Simulation summary

We ran r²SCAN on K₁₆Si₇O₁₂ (space group P4̄3n) and found that its net magnetization is 0.00 μB/atom.
We ran r²SCAN+rVV10 on Rb₁₀CdBr₁₂F₄₈ (space group P422) and found that its net magnetization is 0.00 μB/atom.
We ran HSE06 on TaOF3 (space group Cmcm) and found that its net magnetization is 0.00 μB/atom.
We ran r²SCAN on RbInClF₃ (space group Cmcm) and found that its net magnetization is 0.00 μB/atom.
When K₃Na₂Hg₃ (space group P6₃/mcm) is calculated with r²SCAN+rVV10, the net magnetization is 0.00 μB/atom.
We ran r²SCAN on RuIr₃B (space group P3m1) and found that its net magnetization is 0.00 μB/atom.
We ran optB86b-vdW on Pb₂HgBr₆ (space group P3̄1m) and found that its net magnetization is 0.00 μB/atom.
We ran r²SCAN on Rb2LiCuI4 (space group I-42m) and found that its net magnetization is 0.00 μB/atom.
When Fe7SnN2 (space group I-42m) is calculated with r²SCAN (remark: the magnetic order is undecided), the net magnetization is 0.00 μB/atom.
We ran r²SCAN on Na2SrSnS4 (space group Fmm2) and found that its net magnetization is 0.00 μB/atom.
When ThCr2Si2-type SrPd₂Sb₂ is calculated with r²SCAN+rVV10, the net magnetization is 0.00 μB/atom.
We ran r²SCAN+rVV10 on CaAuSb (space group P6₃mc) and found that its net magnetization is 0.00 μB/atom.